DFT results

| Crystal | Space group | Case | Functional | Remark | Result | experiment |
|---|---|---|---|---|---|---|
| titanium(IV) sulfide (TiS2) | R-3m | - | rev-vdW-DF2 | - | enthalpy of formation -1.37 eV per atom | TiS2 (α, P-3m1): formation enthalpy = -97.3 kcal/mol (298 K) |
| Cd1 Mg1 P4 Sn2 | I-4 | - | r2SCAN+rVV10 | - | average volume per atom 25.0 Å3/atom | - |
| SnGeO4 | I-4 | - | r2SCAN+rVV10 | - | D_calc 3.91 g/cm³; energy relative to competing phases 323 meV/atom; atomization energy per atom 4.76 eV per atom | - |
| ferric selenate (Fe2(SeO4)3) | P21/c | - | r2SCAN+U | - | average volume per atom 13.5 Å3/atom | - |
| ilmenite-type NaNbO3 | R-3 | (10-14) surface | r2SCAN | - | surface formation energy 0.60 J/m^2 | - |
| Bi2 Sn1 Sr2 | P4/mbm | - | r2SCAN+rVV10 | - | total magnetic moment per atom 0.00 μB per atom | - |
| wollastonite (monocalcium silicate) | P-1 | - | a photodiode's simulation (drift-diffusion, with HSE06's gap and AMSET on r2SCAN's bands) | for evenly absorbed light, since the calculation absorbs none | photodiode 3 dB bandwidth 0.16 GHz; saturation current density J_sat 29.5 A/cm² | - |
| Ga1 Sb1 Si2 | I-42d | - | Boltzmann equation in r2SCAN+rVV10 | - | relative coherence contribution to the lattice thermal conductivity at 300 K (BTE, r2SCAN) 0.34 %; ratio of maximum to minimum directional lattice thermal conductivity at 300 K from the Boltzmann transport equation with the r2SCAN functional 1.09; r2SCAN BTE phonon thermal conductivity κ_ph in the direction of poorest heat conduction at 300 K 52.73 W/mK; mean relative phonon linewidth at 300 K (BTE, r2SCAN) 0.22 %; isotropically averaged lattice contribution to the thermal conductivity at 300 K (vdW-corrected r2SCAN) 56.0 W/mK | - |
| Ge2 Mn1 S14 Tm6 | P3 | - | r2SCAN | - | average volume per atom 20.5 Å3/atom | - |
| Ag2 B1 In1 Se4 | I-4 | (102)-oriented surface | r2SCAN+rVV10 | - | surface formation energy 0.46 J/m^2 | - |
| Hf1 Ni4 P2 | P42/mnm | - | Eliashberg theory (on r2SCAN's linear response, with PBEsol's spin-orbit correction) | - | λ × mean-squared phonon energy from r2SCAN (SOC correction included, if any) 248 meV²; logarithmic moment ω_log of the Eliashberg spectral function at the r2SCAN level, after any spin-orbit correction 20.0 meV | - |
| As1 Be2 Ge2 P3 | C2 | - | phonons at Γ and the response to a field (r2SCAN) | - | AMSET input static dielectric constant ε_0 11.1; effective polar-optical-phonon (POP) energy 43 meV | - |